Relaxed structures from a DFT study of interstitial O near the interface of SiO2 on the polar faces of GaN

They can include metastable forms and reference structures, such as a clean host or a free molecule. Learned potentials proposed many of the starting structures, and made any amorphous part.

A periodic cell (Ga79H6N75O74Si33, charge +2), relaxed in r2SCAN:
267
Lattice="11.4786 0 0 -0.4415 11.4701 0 0.483 -0.349 25.1699" pbc="T T T"
N 2.282 8.843 0.433
N 8.44 7.195 0.506
N 4.575 11.103 0.595
N 9.362 4.174 0.695
N 6.232 4.876 0.742
N 3.208 5.727 0.704
N 0.1 6.472 0.7
N 5.392 8.005 0.673
N 1.863 0.448 0.85
N 0.991 3.458 0.842
N 10.686 9.551 0.824
N 7.701 10.347 0.841
N 10.296 1.18 0.902
N 7.178 1.917 0.891
N 4.086 2.713 0.958
Ga 1.859 7.054 1.246
Ga 10.233 7.723 1.238
Ga 4.053 9.338 1.204
Ga 3.696 0.87 1.333
Ga 11.104 4.732 1.344
Ga 8 5.426 1.258
Ga 7.179 8.54 1.311
Ga 1.003 10.079 1.313
Ga 6.738 0.103 1.373
Ga 8.959 2.422 1.425
Ga 2.742 3.99 1.422
Ga 4.979 6.201 1.359
Ga 0.544 1.695 1.494
Ga 5.859 3.176 1.51
Ga 9.434 10.881 1.482
N 1.878 7.03 3.237
N 10.231 7.759 3.235
N 4.07 9.302 3.212
N 6.73 0.105 3.338
N 3.657 0.874 3.323
N 11.128 4.706 3.31
N 8.04 5.478 3.251
N 4.966 6.24 3.304
N 7.169 8.52 3.271
N 1 10.054 3.278
N 0.562 1.661 3.419
N 8.931 2.419 3.383
N 5.847 3.172 3.428
N 2.746 3.96 3.36
N 9.396 10.829 3.411
Ga 3.194 5.752 3.932
Ga 0.102 6.505 3.887
Ga 8.488 7.244 3.922
Ga 5.393 8.034 3.91
Ga 2.328 8.797 3.918
Ga 10.722 9.522 3.935
Ga 4.524 11.063 3.949
Ga 1.893 0.358 3.959
Ga 10.268 1.15 4.018
Ga 7.171 1.88 4.002
Ga 4.063 2.658 3.992
Ga 0.98 3.456 3.988
Ga 9.358 4.219 3.95
Ga 6.295 4.976 3.963
Ga 7.615 10.298 3.959
N 1.875 0.359 5.919
N 7.153 1.889 5.943
N 4.056 2.667 5.948
N 0.977 3.437 5.924
N 9.353 4.217 5.905
N 6.282 4.973 5.912
N 3.203 5.736 5.882
N 0.108 6.499 5.865
N 8.486 7.253 5.89
N 5.401 8.026 5.888
N 2.326 8.806 5.885
N 10.726 9.537 5.892
N 7.612 10.302 5.92
N 4.525 11.07 5.918
N 10.265 1.137 5.968
Ga 8.918 2.426 6.535
Ga 11.128 4.711 6.518
Ga 4.959 6.242 6.547
Ga 1.885 7.017 6.491
Ga 10.254 7.77 6.52
Ga 9.39 10.794 6.542
Ga 6.731 0.104 6.569
Ga 3.631 0.868 6.559
Ga 0.571 1.648 6.564
Ga 5.836 3.19 6.55
Ga 2.73 3.969 6.55
Ga 8.03 5.482 6.567
Ga 7.165 8.524 6.552
Ga 4.085 9.294 6.558
Ga 0.991 10.059 6.57
N 1.914 7.015 8.424
N 6.743 0.104 8.536
N 3.627 0.865 8.518
N 0.581 1.635 8.525
N 8.903 2.419 8.466
N 5.824 3.189 8.5
N 2.696 3.973 8.497
N 11.124 4.687 8.464
N 8.009 5.47 8.527
N 4.961 6.224 8.508
N 10.255 7.771 8.475
N 7.174 8.522 8.521
N 4.098 9.295 8.535
N 9.408 10.773 8.497
N 0.991 10.063 8.551
Ga 10.246 1.132 9.024
Ga 0.147 6.488 8.991
Ga 7.148 1.915 9.14
Ga 4.032 2.691 9.07
Ga 9.356 4.191 9.113
Ga 8.507 7.238 9.147
Ga 5.418 7.984 9.148
Ga 2.311 8.767 9.135
Ga 4.529 11.098 9.147
Ga 1.887 0.366 9.231
Ga 0.953 3.425 9.185
Ga 6.245 4.946 9.225
Ga 3.193 5.735 9.168
Ga 10.727 9.515 9.214
Ga 7.652 10.305 9.165
N 10.198 1.132 10.904
N 0.217 6.492 10.857
N 3.968 2.726 10.957
N 9.343 4.189 11.045
N 7.116 1.921 11.091
N 3.203 5.73 11.099
N 8.513 7.22 11.113
N 5.42 7.989 11.137
N 2.345 8.771 11.085
N 7.706 10.307 11.137
N 0.869 3.4 11.212
N 6.201 4.918 11.233
N 4.526 11.112 11.163
N 1.906 0.383 11.284
N 10.769 9.461 11.265
Ga 4.099 9.294 11.489
Ga 11.08 4.824 11.611
Ga 6.788 0.125 11.725
Ga 0.403 1.541 11.706
Ga 8.911 2.406 11.655
Ga 5.705 3.089 11.742
Ga 10.338 7.57 11.669
Ga 7.209 8.512 11.691
Ga 9.505 10.865 11.73
Ga 3.722 1.021 11.764
Ga 2.692 3.967 11.79
Ga 7.999 5.419 11.752
Ga 1.876 6.977 11.779
Ga 4.9 6.227 11.943
Ga 1.079 10.015 11.927
O 10.609 6.064 13.042
O 10.915 0.315 13.219
O 4.876 2.08 13.235
H 2.682 3.948 13.319
H 1.678 6.937 13.298
O 9.081 2.187 13.438
O 6.8 0.013 13.506
O 8.157 5.376 13.539
O 6.865 8.564 13.54
O 1.519 9.833 13.662
O 4.86 6.391 13.759
O 7.901 9.38 14.04
Si 9.565 5.666 14.25
Si 9.936 1.133 14.297
Si 7.159 10.78 14.678
Si 4.937 2.532 14.828
O 3.305 8.197 14.808
O 6.082 3.7 14.877
Si 2.434 9.558 14.948
O 10.077 4.379 15.047
O 3.544 10.757 15.01
O 8.969 0.069 15.056
Si 4.033 6.778 15.102
O 9.592 6.965 15.219
O 3.484 3.061 15.29
O 2.881 5.646 15.338
O 10.838 1.875 15.395
O 0.988 3.828 15.736
O 5.363 1.334 15.816
O 6.104 10.469 15.844
Si 10.944 3.387 15.977
Si 2.536 4.196 15.958
O 7.444 5.862 16.037
Si 4.673 11.223 16.076
Si 6.812 4.351 16.181
O 1.581 9.53 16.305
O 4.886 6.897 16.513
Si 8.561 6.995 16.461
O 7.904 3.3 16.733
O 8.202 8.561 16.737
O 10.546 9.868 16.879
O 5.647 4.529 17.297
O 10.363 3.401 17.5
O 2.734 4.206 17.535
Si 0.545 9.591 17.526
Si 9.083 9.666 17.557
O 4.172 10.891 17.563
O 8.19 10.999 17.746
Si 5.335 6.034 17.845
O 9.2 6.491 17.859
Si 8.834 3.235 18.075
O 0.569 8.171 18.32
O 0.965 10.799 18.544
O 6.68 6.515 18.658
O 8.607 1.857 18.87
Si 2.841 4.949 18.948
O 4.13 5.942 18.913
Si 8.069 0.345 19.044
Si 4.921 -0.134 19.094
O 8.37 4.41 19.1
Si 8.197 6.023 19.058
O 9.452 9.215 19.071
O 6.476 0.272 19.157
O 1.533 5.844 19.257
O 4.078 1.22 19.376
Si 1.033 7.334 19.631
O 3.021 3.731 19.977
Si 1.244 -0.079 20.055
O 4.091 10.076 20.061
O 1.661 1.481 20.211
Si 3.144 2.164 20.308
O 2.278 8.123 20.29
Si 9.494 10.138 20.413
O 8.207 11.111 20.393
O 8.643 6.676 20.456
O 10.758 11.138 20.514
O 11.273 7.152 20.68
Si 2.902 9.443 20.977
O 1.763 10.589 21.08
Si 9.812 7.395 21.317
O 9.544 8.982 21.531
O 3.869 2.215 21.753
O 5.407 0.084 22.307
O 3.256 9.002 22.515
Si 4.793 1.475 22.817
O 9.681 6.753 22.833
O 5.728 8.947 23.387
O 4.924 4.47 23.484
O 11.064 4.553 23.534
O 1.139 7.613 23.48
O 9.747 2.204 23.622
O 5.995 2.252 23.601
O 8.365 4.414 23.62
O 2.319 5.007 23.552
O 6.967 6.541 23.645
O 1.115 1.19 23.733
O 7.77 -0.255 23.808
O 4.268 6.894 23.778
O 8.297 8.62 23.83
Si 2.266 8.697 23.78
O 9.899 10.64 23.831
Ga 5.585 10.682 23.766
Ga 0.753 5.874 23.898
Si 8.525 7.035 23.929
O 1.55 10.166 23.893
O 3.708 0.924 23.956
Si 9.784 3.747 24.034
Ga 6.61 4.035 23.959
Ga 10.846 0.881 24.087
Si 3.763 5.369 24.073
Si 5.728 7.545 24.066
Si 8.43 10.156 24.235
Si 2.278 0.241 24.255
H 7.642 1.533 25.034
H 1.481 3.051 24.988
H 11.119 9.329 24.977
H 4.662 2.394 25.113

A periodic cell (Ga79H6N75O74Si33, charge +2), relaxed in r2SCAN:
267
Lattice="11.4786 0 0 -0.4415 11.4701 0 0.483 -0.349 25.1699" pbc="T T T"
N 2.287 8.847 0.436
N 8.445 7.2 0.51
N 4.581 11.111 0.593
N 9.369 4.18 0.695
N 6.238 4.883 0.744
N 3.215 5.733 0.707
N 0.106 6.476 0.704
N 5.398 8.014 0.674
N 0.999 3.464 0.844
N 10.692 9.556 0.825
N 7.707 10.356 0.842
N 1.868 0.453 0.856
N 10.304 1.186 0.901
N 7.184 1.924 0.89
N 4.094 2.721 0.961
Ga 10.24 7.728 1.24
Ga 4.059 9.347 1.205
Ga 3.703 0.877 1.334
Ga 11.112 4.736 1.347
Ga 8.006 5.431 1.261
Ga 1.867 7.059 1.25
Ga 7.186 8.549 1.312
Ga 1.01 10.083 1.317
Ga 6.743 0.111 1.373
Ga 8.965 2.428 1.423
Ga 2.749 3.997 1.427
Ga 4.985 6.209 1.359
Ga 0.55 1.702 1.497
Ga 5.866 3.184 1.513
Ga 9.441 10.887 1.482
N 1.891 7.035 3.24
N 10.244 7.763 3.236
N 4.082 9.308 3.212
N 6.741 0.111 3.339
N 3.668 0.88 3.324
N 11.14 4.71 3.311
N 8.051 5.481 3.253
N 4.978 6.247 3.305
N 7.181 8.525 3.272
N 1.013 10.058 3.28
N 0.574 1.667 3.421
N 8.942 2.424 3.381
N 5.858 3.178 3.43
N 2.758 3.967 3.365
N 9.409 10.835 3.41
Ga 9.37 4.223 3.95
Ga 3.208 5.759 3.937
Ga 0.115 6.508 3.886
Ga 8.5 7.248 3.921
Ga 5.405 8.04 3.909
Ga 2.341 8.803 3.92
Ga 10.734 9.528 3.932
Ga 4.534 11.068 3.948
Ga 1.905 0.364 3.959
Ga 10.28 1.156 4.017
Ga 7.182 1.887 4
Ga 4.075 2.664 3.994
Ga 0.992 3.462 3.991
Ga 6.305 4.983 3.966
Ga 7.627 10.304 3.957
N 1.892 0.362 5.919
N 7.172 1.895 5.94
N 4.074 2.671 5.95
N 0.997 3.441 5.928
N 9.373 4.216 5.903
N 6.296 4.978 5.915
N 3.226 5.741 5.889
N 0.13 6.498 5.863
N 8.505 7.253 5.889
N 5.419 8.03 5.887
N 2.348 8.808 5.887
N 10.747 9.54 5.888
N 7.631 10.305 5.918
N 4.54 11.07 5.918
N 10.284 1.142 5.967
Ga 8.936 2.428 6.537
Ga 11.144 4.713 6.521
Ga 1.903 7.02 6.493
Ga 10.276 7.772 6.508
Ga 7.183 8.527 6.546
Ga 9.412 10.799 6.533
Ga 6.747 0.11 6.557
Ga 3.648 0.872 6.556
Ga 0.59 1.652 6.564
Ga 5.854 3.194 6.551
Ga 2.749 3.974 6.552
Ga 8.049 5.477 6.563
Ga 4.98 6.251 6.557
Ga 4.107 9.294 6.564
Ga 1.012 10.062 6.569
N 1.94 7.016 8.428
N 6.761 0.109 8.52
N 3.647 0.868 8.513
N 0.607 1.638 8.526
N 8.924 2.414 8.469
N 5.846 3.191 8.502
N 2.723 3.98 8.499
N 11.145 4.685 8.47
N 8.034 5.453 8.52
N 4.993 6.238 8.526
N 10.289 7.768 8.457
N 7.205 8.522 8.516
N 4.132 9.289 8.546
N 1.02 10.061 8.549
N 9.44 10.777 8.488
Ga 10.272 1.134 9.026
Ga 0.17 6.488 8.99
Ga 7.166 1.913 9.139
Ga 4.054 2.694 9.068
Ga 9.379 4.181 9.124
Ga 8.542 7.226 9.11
Ga 2.341 8.768 9.139
Ga 7.675 10.316 9.129
Ga 4.55 11.102 9.138
Ga 1.911 0.365 9.227
Ga 0.98 3.429 9.183
Ga 6.269 4.946 9.228
Ga 3.22 5.742 9.17
Ga 5.462 7.993 9.175
Ga 10.752 9.509 9.205
N 10.235 1.131 10.909
N 0.253 6.485 10.859
N 3.994 2.726 10.955
N 8.562 7.188 11.049
N 7.13 1.912 11.094
N 9.371 4.165 11.068
N 3.249 5.74 11.101
N 2.388 8.769 11.093
N 7.737 10.339 11.089
N 4.546 11.119 11.139
N 0.907 3.402 11.212
N 6.226 4.918 11.237
N 5.505 8.016 11.217
N 10.796 9.449 11.244
N 1.932 0.377 11.284
Ga 4.141 9.305 11.5
Ga 11.111 4.819 11.613
Ga 6.806 0.119 11.722
Ga 0.44 1.544 11.691
Ga 8.93 2.379 11.668
Ga 5.728 3.088 11.739
Ga 8.029 5.415 11.735
Ga 10.362 7.56 11.664
Ga 7.325 8.525 11.653
Ga 9.537 10.854 11.724
Ga 3.746 1.019 11.755
Ga 2.727 3.973 11.783
Ga 1.91 6.976 11.775
Ga 1.099 10.006 11.92
Ga 4.938 6.226 11.97
O 10.622 6.065 13.042
O 10.919 0.269 13.221
O 4.895 2.054 13.232
H 2.734 3.968 13.311
H 1.714 6.911 13.294
O 8.158 8.797 13.344
O 8.931 1.986 13.437
O 8.15 5.424 13.528
O 6.247 11.215 13.474
O 1.489 9.803 13.665
O 4.835 6.38 13.783
Si 9.571 5.642 14.237
Si 9.855 0.978 14.284
O 7.194 8.936 14.344
Si 7.03 10.597 14.711
Si 4.907 2.538 14.816
O 3.28 8.185 14.823
O 6.05 3.708 14.859
O 10.055 4.284 14.941
O 8.491 11.247 14.913
Si 2.407 9.546 14.95
O 3.504 10.759 15.011
Si 3.979 6.75 15.111
O 3.449 3.061 15.263
O 2.807 5.626 15.336
O 9.633 6.88 15.28
O 10.669 1.765 15.428
O 0.938 3.697 15.684
O 5.31 1.354 15.826
Si 10.874 3.3 15.93
Si 2.464 4.161 15.937
O 7.416 5.853 16.042
O 6.028 10.512 15.953
Si 5.028 -0.215 16.109
Si 6.775 4.345 16.172
O 1.569 9.525 16.315
O 4.832 6.864 16.522
Si 8.555 6.957 16.477
O 7.863 3.286 16.715
O 8.212 8.53 16.737
O 10.541 9.862 16.865
O 5.609 4.503 17.289
O 10.315 3.395 17.46
O 2.639 4.179 17.518
Si 0.532 9.588 17.531
Si 9.083 9.656 17.542
O 4.041 10.931 17.58
O 8.188 10.99 17.711
Si 5.288 6.001 17.849
O 9.161 6.469 17.892
Si 8.793 3.219 18.056
O 0.55 8.168 18.323
O 0.931 10.797 18.553
O 6.629 6.48 18.672
O 8.566 1.836 18.841
Si 2.776 4.919 18.933
O 4.074 5.899 18.904
Si 8.036 0.321 19.006
Si 4.876 -0.14 19.105
O 6.444 0.226 19.097
O 8.327 4.38 19.096
Si 8.147 5.993 19.077
O 9.442 9.211 19.058
O 1.479 5.826 19.25
O 4.074 1.225 19.431
Si 1.001 7.321 19.631
O 2.961 3.712 19.971
Si 1.211 -0.098 20.071
O 4.059 10.062 20.064
O 1.64 1.456 20.245
Si 3.113 2.159 20.341
O 2.258 8.091 20.295
Si 9.46 10.129 20.404
O 8.168 11.094 20.362
O 8.602 6.647 20.473
O 10.721 11.129 20.525
O 11.236 7.154 20.674
Si 2.875 9.417 20.978
O 1.723 10.548 21.084
Si 9.776 7.385 21.315
O 9.489 8.971 21.519
O 3.841 2.24 21.784
O 5.399 0.1 22.3
O 3.247 8.99 22.513
Si 4.787 1.488 22.824
O 9.67 6.755 22.835
O 5.724 8.957 23.385
O 4.928 4.481 23.485
O 11.065 4.561 23.532
O 1.131 7.619 23.488
O 9.755 2.21 23.622
O 5.994 2.26 23.604
O 8.367 4.416 23.622
O 2.322 5.014 23.555
O 6.965 6.548 23.649
O 1.122 1.191 23.734
O 7.773 -0.249 23.803
O 4.268 6.903 23.784
O 8.294 8.625 23.839
Si 2.265 8.697 23.787
O 9.901 10.644 23.827
Ga 5.586 10.695 23.756
Ga 0.755 5.878 23.903
Si 8.522 7.041 23.936
O 1.558 10.169 23.898
O 3.714 0.925 23.968
Si 9.787 3.753 24.035
Ga 6.612 4.04 23.962
Ga 10.851 0.884 24.086
Si 3.767 5.376 24.076
Si 5.728 7.555 24.068
Si 8.432 10.163 24.237
Si 2.283 0.244 24.263
H 7.646 1.541 25.034
H 1.491 3.058 24.99
H 11.126 9.333 24.978
H 4.669 2.404 25.117

A periodic cell (Ga79H6N75O74Si33, charge +2), relaxed in r2SCAN:
267
Lattice="11.4786 0 0 -0.4415 11.4701 0 0.483 -0.349 25.1699" pbc="T T T"
N 2.292 8.844 0.431
N 8.449 7.199 0.508
N 4.585 11.108 0.6
N 9.37 4.18 0.7
N 6.239 4.882 0.743
N 3.214 5.732 0.715
N 0.107 6.477 0.709
N 5.4 8.008 0.68
N 1.879 0.457 0.845
N 1 3.467 0.846
N 10.699 9.558 0.826
N 7.712 10.349 0.842
N 10.305 1.184 0.903
N 7.186 1.923 0.892
N 4.096 2.72 0.955
Ga 10.242 7.73 1.244
Ga 4.061 9.342 1.208
Ga 3.709 0.878 1.337
Ga 8.007 5.432 1.262
Ga 1.867 7.06 1.253
Ga 7.189 8.543 1.315
Ga 1.018 10.085 1.31
Ga 6.751 0.108 1.375
Ga 8.968 2.428 1.426
Ga 2.751 3.996 1.43
Ga 11.112 4.738 1.352
Ga 4.987 6.205 1.367
Ga 0.555 1.701 1.489
Ga 5.868 3.184 1.512
Ga 9.445 10.885 1.485
N 1.886 7.042 3.246
N 10.239 7.77 3.243
N 4.08 9.311 3.217
N 6.742 0.114 3.34
N 3.671 0.886 3.324
N 11.136 4.72 3.317
N 8.047 5.491 3.257
N 4.975 6.252 3.313
N 7.178 8.53 3.276
N 1.012 10.064 3.279
N 0.575 1.675 3.415
N 8.941 2.433 3.384
N 5.858 3.186 3.43
N 2.757 3.975 3.367
N 9.408 10.839 3.415
Ga 3.204 5.768 3.944
Ga 0.11 6.517 3.897
Ga 8.496 7.255 3.931
Ga 5.404 8.045 3.919
Ga 2.339 8.808 3.925
Ga 10.733 9.532 3.94
Ga 1.905 0.371 3.953
Ga 10.28 1.164 4.011
Ga 7.181 1.891 3.999
Ga 4.074 2.673 3.993
Ga 0.99 3.47 3.99
Ga 9.367 4.234 3.956
Ga 6.304 4.991 3.974
Ga 7.625 10.306 3.963
Ga 4.535 11.072 3.951
N 1.889 0.377 5.911
N 7.162 1.905 5.939
N 4.067 2.688 5.947
N 0.988 3.46 5.928
N 9.361 4.239 5.912
N 6.289 4.996 5.926
N 3.214 5.762 5.898
N 0.114 6.516 5.878
N 8.492 7.269 5.9
N 5.416 8.043 5.899
N 2.34 8.819 5.895
N 10.738 9.549 5.902
N 7.623 10.313 5.924
N 4.536 11.081 5.921
N 10.277 1.159 5.96
Ga 3.645 0.888 6.55
Ga 8.926 2.445 6.527
Ga 5.848 3.209 6.549
Ga 11.137 4.729 6.531
Ga 1.887 7.034 6.513
Ga 10.255 7.781 6.534
Ga 9.4 10.818 6.532
Ga 6.744 0.12 6.568
Ga 0.586 1.667 6.554
Ga 2.743 3.992 6.551
Ga 8.038 5.502 6.586
Ga 4.969 6.268 6.572
Ga 7.177 8.54 6.575
Ga 4.101 9.306 6.573
Ga 1.009 10.08 6.566
N 6.761 0.121 8.529
N 3.647 0.894 8.502
N 0.603 1.657 8.511
N 8.908 2.439 8.455
N 5.842 3.212 8.496
N 2.717 4.004 8.497
N 11.132 4.705 8.48
N 8.016 5.49 8.549
N 4.974 6.262 8.542
N 1.902 7.036 8.452
N 10.242 7.779 8.497
N 7.194 8.542 8.546
N 1.014 10.091 8.547
N 9.425 10.812 8.484
N 4.119 9.303 8.551
Ga 10.268 1.17 9.011
Ga 0.134 6.509 9.034
Ga 7.158 1.931 9.137
Ga 4.051 2.718 9.065
Ga 9.358 4.201 9.12
Ga 2.326 8.79 9.146
Ga 4.542 11.118 9.134
Ga 1.914 0.4 9.224
Ga 0.978 3.442 9.171
Ga 6.248 4.965 9.236
Ga 3.198 5.767 9.185
Ga 8.498 7.255 9.217
Ga 5.454 8.015 9.219
Ga 10.735 9.526 9.156
Ga 7.675 10.327 9.174
N 10.229 1.255 10.886
N 3.997 2.77 10.945
N 0.181 6.49 10.905
N 7.119 1.94 11.088
N 9.34 4.19 11.054
N 3.201 5.776 11.118
N 2.375 8.794 11.099
N 10.924 9.789 11.148
N 7.77 10.352 11.126
N 4.537 11.142 11.116
N 0.928 3.404 11.191
N 6.176 4.93 11.244
N 8.449 7.186 11.182
N 5.488 8.042 11.233
N 1.978 0.466 11.275
Ga 4.141 9.333 11.509
Ga 11.116 4.745 11.591
Ga 6.799 0.142 11.716
Ga 0.445 1.574 11.721
Ga 8.896 2.426 11.694
Ga 5.715 3.107 11.746
Ga 9.499 11.015 11.713
Ga 3.78 1.07 11.766
Ga 2.726 3.996 11.795
Ga 7.955 5.386 11.774
Ga 1.853 7.013 11.796
Ga 10.233 7.266 11.886
Ga 7.289 8.597 11.915
Ga 1.215 10.137 11.932
Ga 4.901 6.267 11.97
O 10.396 9.039 12.318
O 10.645 5.827 13.119
O 10.992 0.385 13.171
O 4.883 2.026 13.213
H 2.723 3.919 13.32
H 1.635 6.943 13.312
O 8.946 1.976 13.448
O 6.218 11.282 13.451
O 8.163 5.204 13.552
O 7.356 8.892 13.704
O 1.542 9.832 13.657
O 4.806 6.338 13.786
Si 9.842 0.919 14.277
Si 9.558 5.449 14.3
Si 7.088 10.33 14.417
O 8.539 11.073 14.694
Si 4.954 2.405 14.832
O 6.059 3.609 14.886
O 3.154 8.045 14.861
Si 2.422 9.488 14.954
O 3.607 10.602 14.974
O 10.063 4.148 15.059
Si 3.928 6.641 15.114
O 9.603 6.765 15.24
O 3.492 2.89 15.32
O 2.804 5.458 15.29
O 10.592 1.62 15.516
O 0.961 3.483 15.7
O 6.15 10.249 15.743
O 5.433 1.185 15.759
Si 2.48 4.002 15.932
Si 10.89 3.142 16.009
O 7.377 5.799 16.026
Si 4.769 11.063 16.009
Si 6.776 4.276 16.189
O 1.548 9.544 16.293
Si 8.524 6.912 16.434
O 4.777 6.761 16.524
O 8.211 8.494 16.641
O 7.894 3.254 16.743
O 10.513 9.85 16.857
O 5.61 4.423 17.308
O 10.353 3.288 17.539
O 2.633 4.113 17.51
Si 0.507 9.569 17.508
Si 9.035 9.621 17.493
O 4.24 10.774 17.504
O 8.126 10.948 17.689
Si 5.271 5.922 17.855
O 9.126 6.432 17.857
Si 8.809 3.167 18.093
O 0.538 8.142 18.296
O 0.932 10.768 18.529
O 6.61 6.422 18.667
O 8.565 1.787 18.872
Si 2.754 4.86 18.921
O 4.064 5.823 18.917
Si 4.881 -0.201 19.035
Si 8.013 0.279 19.008
O 9.383 9.155 19.013
O 8.346 4.344 19.115
Si 8.139 5.954 19.06
O 6.422 0.244 19.153
O 1.462 5.784 19.209
O 3.993 1.136 19.284
Si 0.993 7.282 19.596
O 2.922 3.644 19.951
O 4.032 10.031 20.026
Si 1.192 -0.152 20.051
O 1.627 1.395 20.254
Si 3.109 2.081 20.269
O 2.258 8.036 20.262
Si 9.436 10.071 20.36
O 8.143 11.03 20.351
O 8.597 6.612 20.455
O 10.694 11.077 20.47
O 11.234 7.11 20.649
Si 2.862 9.37 20.945
O 1.687 10.475 21.064
Si 9.774 7.344 21.293
O 9.492 8.929 21.489
O 3.912 2.161 21.673
O 5.408 0.054 22.314
O 3.243 8.948 22.482
Si 4.809 1.464 22.788
O 9.667 6.733 22.823
O 5.722 8.944 23.397
O 4.916 4.449 23.501
O 11.069 4.556 23.54
O 1.122 7.623 23.496
O 6.013 2.249 23.562
O 9.755 2.205 23.631
O 8.369 4.409 23.626
O 2.32 5.012 23.564
O 1.12 1.189 23.734
O 6.97 6.538 23.653
O 7.781 -0.256 23.811
O 4.278 6.884 23.784
O 8.303 8.618 23.83
Si 2.271 8.692 23.771
O 9.911 10.634 23.827
Ga 5.598 10.68 23.779
O 3.711 0.96 23.936
Ga 0.753 5.879 23.906
Si 8.528 7.033 23.93
O 1.593 10.176 23.883
Si 9.79 3.748 24.04
Ga 6.614 4.03 23.956
Ga 10.852 0.877 24.087
Si 3.766 5.365 24.086
Si 5.733 7.542 24.074
Si 2.296 0.254 24.25
Si 8.442 10.153 24.235
H 7.653 1.538 25.035
H 1.492 3.067 24.991
H 11.129 9.331 24.978
H 4.659 2.4 25.11
